First-principles data

| Formula | System | Theory | Remark | Result |
|---|---|---|---|---|
| O interstitial near the HfSiO4–Si(001) interface | 0.8 Å into the amorphous HfSiO4 from interface 2, the lower (001) face of Si against HfSiO4, bonded to 2 Hf at charge 0, bonded to 1 Hf + 1 Si at charge -2 | HSE06 hybrid DFT | one site in one model; the defect moves or rebonds away from this site; its depth differs with its charge | net spin polarization N↑ − N↓ in charge state -2 0.00 μB; nearest-neighbor distance of the O atom, to Si, charge state -2 1.592 Å; partial charge of the oxygen atom from intrinsic atomic orbitals, charge state -2 -0.86 e |
| interstitial H near the interface of orthorhombic Hf0.5Zr0.5O2(100) on amorphous Al2O3 | 1.4 Å into the amorphous Al2O3 from interface 1, bonded to 1 O at charge +1, bonded to 1 Hf + 1 Zr at charge -1 | HSE06 hybrid DFT | one site in one model; the H stays a proton, with its electrons on the stack's own atoms | net spin polarization N↑ − N↓ in charge state 0 1 μB; nearest-neighbor distance of the H atom, to O, charge state 0 0.997 Å; partial charge of the hydrogen atom from intrinsic atomic orbitals, charge state 0 0.39 e; maximum on-site spin moment from Hirshfeld partitioning, on Zr, charge state 0 0.40 μB |
| O vacancy with added 2 H near the interface of SiO2 on relaxed Si0.25Ge0.75(001) | 0.0 angstroms inside the SiO2 (amorphous) from interface 1 | HSE06 hybrid DFT | one site in one model | net spin polarization N↑ − N↓ in charge state 0 0.00 μB |
| near-interfacial O_i defect in an a-HfO2/a-SiO2 stack | amorphous HfO2 layer, 6.0 Å away from interface 1, bonded to 2 oxygen when the charge is +2 and to 3 hafnium when it is -2 | HSE06 hybrid DFT | one site in one model | net spin polarization N↑ − N↓ in charge state +2 0.00 μB; distance from the O atom to its nearest bonded neighbour, O, charge state +2 1.411 Å; partial charge of the oxygen atom from intrinsic atomic orbitals, charge state +2 -0.03 e |
| Cu interstitial near the Si4O5N2–Si(001) interface | 0.0 Å into the Si from interface 2, bonded to 1 H + 1 N + 1 O + 2 Si at charge +1 | HSE06 hybrid DFT | one site in one model | net spin polarization N↑ − N↓ in charge state +1 0.00 μB; nearest-neighbor distance of the Cu atom, to H, charge state +1 1.787 Å; partial charge of the copper atom from intrinsic atomic orbitals, charge state +1 0.75 e |
| an O vacancy with added H near the interface of amorphous ZrO2 on amorphous Al2O3 | 5.2 Å into the amorphous Al2O3 from interface 1 | HSE06 hybrid DFT | one site in one model; its depth differs with its charge | net spin polarization N↑ − N↓ in charge state -1 0.00 μB; nearest-neighbor distance of the H atom, to Al, charge state -1 1.579 Å; partial charge of the hydrogen atom from intrinsic atomic orbitals, charge state -1 -0.22 e |
| W_Ga near the a-HfO2/a-InGa3Zn2O8 interface | 4-coordinated site (all O) in amorphous InGa3Zn2O8, 0.9 Å away from interface 2 | HSE06 hybrid DFT | one site in one model; a charge may be bound only by the small cell | net spin polarization N↑ − N↓ in charge state -1 0.00 μB; nearest-neighbor distance of the W atom, to O, charge state -1 1.799 Å; partial charge of the tungsten atom from intrinsic atomic orbitals, charge state -1 1.33 e |
| an N dangling bond (backed by two Si) with Se in place of the N near the interface of Si3N4 on the polar faces of GaN | 5.4 Å into the amorphous Si3N4 from interface 1, the Ga face, (0001), of GaN against Si3N4 | HSE06 hybrid DFT | one site in one model | net spin polarization N↑ − N↓ in charge state +1 1 μB; nearest-neighbor distance of the Se atom, to Si, charge state +1 2.264 Å; partial charge of the selenium atom from intrinsic atomic orbitals, charge state +1 0.02 e; maximum on-site spin moment from Hirshfeld partitioning, on Se, charge state +1 0.54 μB |